| Crystal | Symmetry | System | Functional | Closest copper–carbon distance, charge state 0 [Å] | off-centre displacement of the Cu atom at charge 0 [Å] | Closest copper–carbon distance, charge state -2 [Å] | off-centre displacement of the Cu atom at charge -2 [Å] |
|---|---|---|---|---|---|---|---|
| 3C-SiC | F-43m | Cu on Si's site | DFT (r2SCAN) | 2.01 | 0.00 | 2.02 | 0.00 |